* 4H-SiC in P63mc, vacancy-vacancy pair (V_C–V_C), 4H polytype, charge +1, spin 1/2, on the hexagonal site of C and the quasi-cubic site of C, about Cs symmetry, nucleus: C with 4 Si at 1.86 to 1.90 Å, 1.86 Å from the atom with the most spin, mean of 2 alike: PBEsol on HSE06 geometries isotropic ¹³C hyperfine coupling a 21.8 MHz, axial ¹³C hyperfine coupling b (A∥ = a + 2b) 5.35 MHz, net spin on the atom (in its Voronoi cell) 0.055 electrons
* C in Fd-3m, hydrogen-vacancy pair (H_i–V_C), charge -1, spin 1, about C3v symmetry, nucleus: C with 4 C at 1.54 to 1.55 Å, 2.44 Å from the atom with the most spin, mean of 6 alike: PBEsol on HSE06 geometries isotropic ¹³C hyperfine coupling a 13.7 MHz, axial ¹³C hyperfine coupling b (A∥ = a + 2b) 1.98 MHz, net spin on the atom (in its Voronoi cell) 0.031 electrons